CaMn₃P₂ in No. 12
functional: DFT (r2SCAN)
total magnetic moment per atom: 0.00 μB per atom

Ni₃Pa(BO₃)₄ in No. 5
functional: r2SCAN+U
total magnetic moment per atom: 0.25 μB per atom